r2SCAN run on KAgF6 [R-3m], Cd at the Ag position (CdAg), substitution level 1/4 finished: total magnetization of the cell = 2.999 Bohr magnetons, largest single-site spin moment (m_max) = 0.381 Bohr magnetons
r2SCAN+rVV10 run on ordered K2.5Li0.5Sb [R-3m], Mg at the Li position (MgLi), substitution level 1/4 (remark: doubtful) finished: total magnetization of the cell = 0.250 Bohr magnetons, largest single-site spin moment (m_max) = 0.025 Bohr magnetons
r2SCAN+rVV10 run on ordered CuAlS0.5Se1.5 [C2], Co at the Cu position (CoCu), 8.33% Co doping finished: total magnetization of the cell = 2 Bohr magnetons, largest single-site spin moment (m_max) = 1.822 Bohr magnetons
HSE06 run on TaO2F [Imma], neutral F vacancy, 32-atom cell (remark: doubtful) finished: total magnetization of the cell = 0.000 Bohr magnetons, largest single-site spin moment (m_max) = 0.000 Bohr magnetons
r2SCAN+D3(BJ)-ATM run on wurtzite AlN [P63mc], Na substituting for Al, 1 in 24 finished: total magnetization of the cell = 2 Bohr magnetons, largest single-site spin moment (m_max) = 0.466 Bohr magnetons
PBEsol run on CuAl3As2Se2 [P-4m2], S at the As position (SAs), substitution level 1/8 (remark: doubtful) finished: total magnetization of the cell = 0.323 Bohr magnetons, largest single-site spin moment (m_max) = 0.010 Bohr magnetons
r2SCAN run on Rh2O3(II)-type Al2O3, Au at the Al position (AuAl), substitution level 1/16 finished: total magnetization of the cell = 2 Bohr magnetons, largest single-site spin moment (m_max) = 0.886 Bohr magnetons
r2SCAN+rVV10 run on NaLi2LaBi2 [C2/m], neutral Bi vacancy (VBi), 24-site supercell finished: total magnetization of the cell = 0.978 Bohr magnetons, largest single-site spin moment (m_max) = 0.102 Bohr magnetons
r2SCAN+D3(BJ)-ATM run on Ti3Sn12S15P2Se13 [Cm], dopants on mutually distant sites (remark: doubtful: the moment doesn't fit the electron count, so bands are partly filled on this k-mesh) finished: total magnetization of the cell = 0.750 Bohr magnetons, largest single-site spin moment (m_max) = 0.124 Bohr magnetons
PBEsol run on Ba2SrB2O6 [C2/m], neutral Ba vacancy (VBa), 33-site supercell finished: total magnetization of the cell = 2 Bohr magnetons, largest single-site spin moment (m_max) = 0.134 Bohr magnetons
r2SCAN run on Cs2AgCuO4 [Amm2], neutral Cs vacancy (VCs) (6-fold site), 32-site supercell finished: total magnetization of the cell = 1 Bohr magnetons, largest single-site spin moment (m_max) = 0.082 Bohr magnetons
LDA run on TlZnCl3 [C2/m], neutral Zn vacancy (VZn), 30-site supercell finished: total magnetization of the cell = 1.998 Bohr magnetons, largest single-site spin moment (m_max) = 0.342 Bohr magnetons
PBEsol run on rutile GeO2, Zn at the Ge position (ZnGe), substitution level 1/16 (remark: doubtful: the moment doesn't fit the electron count, so bands are partly filled on this k-mesh) finished: total magnetization of the cell = 0.912 Bohr magnetons, largest single-site spin moment (m_max) = 0.158 Bohr magnetons
PBEsol run on BaPbSn2O6 [Pmm2], K at the Ba position (KBa), substitution level 1/4 (remark: doubtful) finished: total magnetization of the cell = 0.022 Bohr magnetons, largest single-site spin moment (m_max) = 0.020 Bohr magnetons
r2SCAN run on BaHfV2O8 [P-3m1], W at the vanadium position (W_V), substitution level 1/6 finished: total magnetization of the cell = 1 Bohr magnetons, largest single-site spin moment (m_max) = 0.167 Bohr magnetons
r2SCAN run on Gd3BiO7 [Cmcm], neutral O vacancy (VO) (site 1 of 4), 44-site supercell finished: total magnetization of the cell = 84 Bohr magnetons, largest single-site spin moment (m_max) = 6.755 Bohr magnetons